crystal & space group & system & functional & remark & distance from the Gd atom to its nearest neighbour, O (charge 0) [Å] & displacement of the Gd atom from the lattice site (charge 0) [Å] \\
\hline
MgAl2O4 spinel & Fd-3m & Gd on Al's site & hybrid DFT (HSE06) & this charge state isn't settled & 2.20 & 0.01 \\